Calculated properties

## Ta<sub>6</sub>W<sub>5</sub>Al (C2/m, monoclinic), Zr on the W site (site 3 of 3), 1 in 10
r2SCAN results
a-axis length: 7.938 angstrom
unit-cell edge length b: 13.79 angstrom
c: 4.576 angstrom
doped-site bond distance d<sub>avg</sub>, averaged over the 14 nearest neighbours: 3.034 angstrom
change in average atomic volume: 1.615 %

## thortveitite-type Sc<sub>2</sub>Ge<sub>2</sub>O<sub>7</sub>
HSE06 results
a-axis length: 6.545 angstrom
unit-cell edge length b: 8.719 angstrom
c: 4.923 angstrom
crystal density: 4.208 g/cc
mean nearest-neighbour distance: 1.803 angstrom
conventional unit-cell parameter β: 102.7 °

## SrSb<sub>2</sub> (P2<sub>1</sub>/m, monoclinic), Zr on the Sr site, 1 in 8
PBEsol results
a-axis length: 4.739 angstrom
unit-cell edge length b: 4.292 angstrom
c: 8.948 angstrom
doped-site bond distance d<sub>avg</sub>, averaged over the 10 nearest neighbours: 3.229 angstrom
change in average atomic volume: -3.691 %

## GaSbO<sub>4</sub> (C2/m, monoclinic)
HSE06 results
a-axis length: 12.39 angstrom
unit-cell edge length b: 3.860 angstrom
c: 6.512 angstrom
crystal density: 5.699 g/cc
mean nearest-neighbour distance: 1.898 angstrom
conventional unit-cell parameter β: 107.1 °
experimental value: GaSbO4 (tetragonal, P42/mnm): density = 6.57 g/cm³ (powder, from lattice parameters, X-ray density)

## TaRh (Pmma)
PBEsol results
a-axis length: 13.62 angstrom
unit-cell edge length b: 2.839 angstrom
c: 4.778 angstrom
crystal density: 15.31 g/cc
mean nearest-neighbour distance: 2.736 angstrom
separation of the closest pair of atoms: 2.727 angstrom

## TiPtSe<sub>4</sub>, In on the Ti site in a sheet, 1 in 6
r2SCAN results
a-axis length: 3.632 angstrom
unit-cell edge length b: 6.127 angstrom
vertical height h between the lowest and highest atoms: 3.297 angstrom
doped-site bond distance d<sub>avg</sub>, averaged over the 6 nearest neighbours: 2.718 angstrom
areal strain based on area per atom: 1.961 %

## černýite (Cu<sub>2</sub>CdSnS<sub>4</sub>), Lu on the Sn site, 1 in 4
PBEsol results
a-axis length: 5.520 angstrom
c: 10.92 angstrom
doped-site bond distance d<sub>avg</sub>, averaged over the 4 nearest neighbours: 2.520 angstrom
change in average atomic volume: 0.452 %

## Zr<sub>3</sub>Sb<sub>4</sub> (I4/mmm, tetragonal)
r2SCAN results
a-axis length: 3.857 angstrom
c: 22.43 angstrom

## In<sub>2</sub>GaP<sub>2</sub>As (P-3m1, trigonal)
r2SCAN results
a-axis length: 3.826 angstrom
c: 9.515 angstrom
crystal density: 6.004 g/cc
mean nearest-neighbour distance: 2.686 angstrom
separation of the closest pair of atoms: 2.613 angstrom

## CsRbAg<sub>2</sub>ZrTe<sub>4</sub> (P2, monoclinic), Bi on the Te site (site 1 of 2), 1 in 16
HSE06 results
a-axis length: 6.634 angstrom
unit-cell edge length b: 6.625 angstrom
c: 8.256 angstrom
doped-site bond distance d<sub>avg</sub>, averaged over the 3 nearest neighbours: 2.887 angstrom
change in average atomic volume: 0.178 %

## Fe3Co8Ni2 (C2/m)
PBEsol results
a-axis length: 14.47 angstrom
unit-cell edge length b: 3.461 angstrom
c: 5.504 angstrom
crystal density: 9.140 g/cc
mean nearest-neighbour distance: 2.439 angstrom
conventional unit-cell parameter β: 94.52 °

## SrAl<sub>4</sub>O<sub>7</sub> (C2/c, monoclinic), In on the Sr site, 1 in 4
r2SCAN results
a-axis length: 13.01 angstrom
unit-cell edge length b: 9.007 angstrom
c: 5.533 angstrom
doped-site bond distance d<sub>avg</sub>, averaged over the 7 nearest neighbours: 2.616 angstrom
change in average atomic volume: -0.875 %